Crystal & Space group & Functional & Average volume per atom [Å³/atom] \\
\hline
Hf5ZrSn2Ge & Amm2 & vdW-DF2 & 22.7 \\
Ni$_3$PdAl$_4$ & R3 & r2SCAN meta-GGA & 12.6 \\
Ba2SH2 & P-3m1 & r2SCAN meta-GGA & 25.9 \\
Ag$_7$Cu$_2$ & P$\bar{1}$ & r2SCAN meta-GGA & 16.1 \\